PBEsol+DMFT predicts that Ta2MoPt (P4/mmm) has a largest long-lived d-shell local moment in the paramagnetic state of 0.058 Bohr magnetons, a largest instantaneous d-shell moment m_inst of 1.665 Bohr magnetons and a quasiparticle mass enhancement factor m*/mb of 1.011.
PBEsol predicts that Pd2AuBi4 (R-3m) has a D(E) averaged from about 0.4 eV below to about 0.4 eV above EF of 0.419 states/eV per atom.
BEEF-vdW predicts that AuIn4Rh(101) (P4/mmm, #123) (11.1 Å thin film) has a work function φ of 4.21 eV.
BEEF-vdW predicts that the (10-10) surface of HfNiGe (P63mc) (10.5 Å film) (remark: doubtful: it includes the strain energy of another functional's geometry) has a surface energy γ of 2.12 J/m^2.
HSE06 predicts that a neutral Ga-site vacancy (VGa) (site 5 of 6) in AsGa6N5 (Cm, #8) (24-atom supercell, referenced to the pure elements) (remark: doubtful: it includes the strain energy of another functional's geometry) has a formation enthalpy of 2.90 eV.
PET-OMAD-S (machine-learned potential) predicts that Ti substituting for Hf in HfSb (P213) (1 in 16) has a substitutional energy of 0.19 eV.
HISS gives AsCr3Cu2S8 (R-3m, #166) a largest atomic spin magnetic moment of 2.878 Bohr magnetons.
HSE06 predicts that BaCu2Mg(11-20) (P63/mmc, #194) (9.0 Å thin film) has a work function φ of 2.81 eV.